Relaxed structures from a DFT study of the aqueous cleavage of the Si-N bond of SiF3-NHSi(CH3)3 (a cluster model of SiCN) by water; 3 further explicit waters

They can include metastable forms and fragments. Learned potentials proposed many of the starting structures.

The reactants' complex (3 C, 3 F, 18 H, 1 N, 4 O and 2 Si atoms, singlet), relaxed in B3LYP-D4 in a continuum of water:
31
pbc="F F F"
C 1.069 -2.217 -2.167
Si -0.388 -1.286 -1.467
C -1.246 -2.274 -0.137
C -1.602 -0.818 -2.805
N 0.222 0.201 -0.727
Si 1.729 0.873 -0.654
F 2.599 0.62 -1.967
F 1.689 2.456 -0.443
F 2.682 0.359 0.529
O 1.607 1.534 3.219
O -0.416 -0.285 2.844
O 0.102 3.482 1.983
O -1.625 1.531 1.165
H 0.729 -3.193 -2.55
H 1.836 -2.408 -1.397
H 1.541 -1.674 -3
H -1.719 -3.173 -0.568
H -2.034 -1.678 0.351
H -0.534 -2.602 0.637
H -2.034 -1.717 -3.275
H -1.111 -0.221 -3.591
H -2.43 -0.221 -2.389
H -0.487 0.694 -0.161
H 2.352 1.271 2.658
H 0.941 0.81 3.108
H -0.945 0.283 2.233
H -0.148 -1.044 2.306
H 0.578 3.743 1.18
H 0.71 2.843 2.434
H -2.56 1.784 1.207
H -1.106 2.327 1.447

The products' complex (3 C, 3 F, 18 H, 1 N, 4 O and 2 Si atoms, singlet), relaxed in B3LYP-D4 in a continuum of water:
31
pbc="F F F"
C 2.842 -1.611 1.279
Si 1.458 -1.177 0.12
C 1.865 0.26 -0.978
C 0.765 -2.643 -0.78
N 0.099 -0.6 1.234
Si -2.946 0.352 -1.046
F -1.385 0.194 -1.666
F -3.566 -0.267 -2.436
F -4.539 0.502 -0.429
O -0.293 3.173 -0.492
O 0.398 2.13 1.936
O -2.531 -0.707 0.183
O -2.719 2.009 -0.949
H 3.145 -0.736 1.877
H 2.549 -2.419 1.968
H 3.72 -1.952 0.706
H 2.667 -0.027 -1.678
H 2.217 1.121 -0.388
H 0.985 0.566 -1.562
H -0.094 -2.353 -1.404
H 1.536 -3.079 -1.436
H 0.438 -3.423 -0.073
H -0.849 -0.643 0.797
H 1.319 2.373 2.114
H 0.319 2.802 -1.146
H 0.24 0.392 1.545
H 0.185 2.55 1.063
H -3.23 -0.866 0.833
H -1.165 2.751 -0.695
H -3.473 2.497 -0.584
H 0.041 -1.169 2.087

An intermediate (3 C, 3 F, 18 H, 1 N, 4 O and 2 Si atoms, singlet), relaxed in B3LYP-D4 in a continuum of water:
31
pbc="F F F"
C -0.8 -3.55 0.197
Si -0.772 -1.806 -0.442
C 0.845 -1.354 -1.237
C -2.207 -1.447 -1.57
N -1.052 -0.733 1.032
Si 0.409 -0.052 2.114
F -0.688 0.264 3.285
F 1.011 -1.571 2.131
F 1.667 0.476 3.094
O 1.439 4.061 -1.252
O 0.703 1.05 0.933
O 2.599 2.928 0.963
O -0.606 2.214 -1.159
H -0.713 -4.255 -0.646
H -1.747 -3.763 0.72
H 0.032 -3.739 0.892
H 1 -2.016 -2.106
H 1.697 -1.486 -0.554
H 0.84 -0.315 -1.598
H -3.168 -1.668 -1.078
H -2.21 -0.388 -1.876
H -2.139 -2.065 -2.481
H -1.605 0.083 0.743
H 0.659 3.454 -1.301
H 1.064 4.946 -1.126
H 1.446 1.703 1.058
H -1.683 -1.248 1.659
H 2.232 3.44 0.198
H 2.556 3.532 1.72
H -0.614 1.591 -1.902
H -0.194 1.713 -0.414

An intermediate (3 C, 3 F, 18 H, 1 N, 4 O and 2 Si atoms, singlet), relaxed in B3LYP-D4 in a continuum of water:
31
pbc="F F F"
C -2.907 2.348 0.431
Si -1.796 1 -0.219
C -0.57 1.68 -1.438
C -2.79 -0.44 -0.842
N -0.866 0.423 1.253
Si 0.501 -0.929 1.167
F -0.681 -2.084 1.538
F 0.292 -1.241 -0.466
F 0.827 -0.747 2.823
O 3.234 -2.538 -0.96
O 3.157 0.116 -1.468
O 1.709 0.247 0.76
O 1.774 -2.352 1.175
H -3.523 2.76 -0.386
H -3.588 1.964 1.208
H -2.321 3.175 0.865
H 0.072 2.439 -0.963
H 0.071 0.892 -1.855
H -1.112 2.167 -2.266
H -3.42 -0.855 -0.038
H -3.457 -0.104 -1.653
H -2.145 -1.241 -1.229
H -1.551 0.106 1.949
H 4.146 -2.818 -0.787
H 2.377 -2.437 0.356
H 3.295 -1.591 -1.257
H 2.588 0.228 -0.655
H 2.186 0.598 1.524
H 2.586 0.357 -2.213
H 2.343 -2.37 1.961
H -0.43 1.246 1.685

An intermediate (3 C, 3 F, 18 H, 1 N, 4 O and 2 Si atoms, singlet), relaxed in B3LYP-D4 in a continuum of water:
31
pbc="F F F"
C 2.186 -0.337 1.13
Si 1.066 -1.419 0.102
C 0.654 -3.017 0.98
C 1.874 -1.795 -1.542
N -0.404 -0.507 -0.315
Si -1.77 -0.168 0.732
F -2.762 -1.389 1.196
F -2.789 0.063 -0.673
F -0.841 -0.361 2.129
O -0.026 3.143 1.094
O 0.322 1.91 -1.134
O -1.934 2.076 -2.394
O -2.146 1.393 1.24
H 2.435 0.591 0.589
H 3.13 -0.864 1.351
H 1.713 -0.063 2.085
H 0.181 -2.833 1.957
H 1.571 -3.608 1.148
H -0.035 -3.627 0.373
H 2.115 -0.869 -2.089
H 1.214 -2.406 -2.18
H 2.812 -2.355 -1.393
H -0.729 -0.763 -1.251
H -0.782 2.557 1.344
H 0.67 2.965 1.747
H 0.283 2.493 -0.291
H -2.388 1.388 -1.862
H 0.119 0.939 -0.788
H -2.454 2.885 -2.264
H -0.51 2.125 -1.683
H -2.773 1.854 0.663

An intermediate (3 C, 3 F, 18 H, 1 N, 4 O and 2 Si atoms, singlet), relaxed in B3LYP-D4 in a continuum of water:
31
pbc="F F F"
C 0.586 -0.361 -2.886
Si -0.506 -0.787 -1.432
C -0.727 -2.638 -1.293
C -2.172 0.044 -1.611
N 0.172 -0.114 0.059
Si 1.534 -0.631 0.958
F 2.207 -1.517 -0.291
F 2.88 0.287 1.077
F 1.474 -1.946 1.925
O 0.84 2.68 -0.577
O 1.075 2.916 2.139
O -1.341 -0.503 3.469
O 0.966 0.326 2.488
H 0.138 -0.738 -3.822
H 0.704 0.73 -2.983
H 1.586 -0.808 -2.783
H 0.24 -3.151 -1.176
H -1.357 -2.891 -0.424
H -1.218 -3.037 -2.196
H -2.824 -0.183 -0.751
H -2.065 1.139 -1.68
H -2.683 -0.305 -2.524
H -0.541 0.355 0.618
H 0.684 1.71 -0.51
H 1.683 2.766 -1.046
H 0.991 2.971 1.153
H 0.314 3.402 2.492
H -2.044 0.16 3.383
H -1.651 -1.258 2.943
H 0.974 1.335 2.408
H 0.082 0.046 2.874
